Simulation summary

compound; symmetry; case; method; remark; result; observed
In4P2SbAs; P-4m2; 1 + 1 superlattice; GGA-PBEsol; -; "elastic stiffness coefficient c44 33.99 GPa; VRH Poisson's ratio 0.300; empirical-model Hv 3.925 GPa; longitudinal wave speed cL in a polycrystal 4.153 km s⁻¹; polycrystalline transverse sound velocity 2.221 km s⁻¹; Debye temperature (elastic) 242.4 K"; -
A15 Mo3Pt; Pm-3n; -; GGA-PBE; -; E_f -0.11 eV atom⁻¹; -
Bi2Te2Se; -; nanosheet, double layer, interlayer rotation 180°, Te–Te eclipsed across the interface; revPBE+D3(BJ); -; electron affinity χ 4.34 eV; -
GaTe; -; sheet, two layers, turned 180°, Te over Ga; HSEsol; -; electron affinity χ 3.95 eV; -
trigonal GeSSe; P3m1; -; PBEsol+D3(BJ); -; "polycrystalline shear modulus in the Voigt-Reuss-Hill approximation 24.38 GPa; polycrystalline Young's modulus (Hill) 62.81 GPa; elastic stiffness coefficient c11 135.2 GPa; elastic stiffness coefficient c12 48.74 GPa; elastic stiffness coefficient c13 30.39 GPa; elastic stiffness coefficient c33 41.61 GPa"; -
In2Te3; -; nanosheet, bilayer, parallel stacking, Te over Te; r2SCAN+D3(BJ); -; DOS within ~0.2 eV of EF 0.322 states/eV per atom; -
hexagonal HfMoN2; P-6m2; -; WC; -; DOS within ~0.4 eV of EF 0.291 states/eV per atom; -
MnCdSn2N2P2; P3m1; 1 + 1 superlattice; LAK; -; "DOS within ~0.4 eV of EF 0.376 states/eV per atom; near-EF spin polarization -0.48 %; maximum atom-resolved spin moment 3.052 Bohr magnetons"; -
GaSe; -; nanosheet, bilayer, one layer rotated by 180°, Se directly above Ga; DFT-LDA; -; ionization potential 5.71 eV; -
WSSe; -; nanosheet, bilayer, one layer rotated by 180°, S directly above W; SevenNet-0+D3(BJ) (machine-learned potential); -; binding energy per unit area between the two layers 0.546 J/m²; -
orthorhombic YTaSiGe; Pmc2_1; 1/1 SL; MACE-MPA-0 (machine-learned potential); -; mean atomic volume 18.5 Å³/atom; -
In; I4/mmm; -; r²SCAN; -; computed VBM–CBM gap 0.00 eV; band gap = 0 eV (a metal, no gap)
Sn4S2SeTe; Pm; -; GGA-PBEsol; -; average distance between Sn and its 2 nearest neighbours 2.705 angstrom; -
MoTe2; -; nanosheet, bilayer, one layer rotated by 180°, Te at the hollow site; rev-vdW-DF2; -; computed VBM–CBM gap 1.09 eV; -
CuI; -; nanosheet; PBEsol+D3(BJ)+SOC; -; electron affinity χ 2.69 eV; -
TaNbC; P3m1; -; RPBE; doubtful: it includes the strain energy of another functional's geometry; E_f -0.61 eV atom⁻¹; -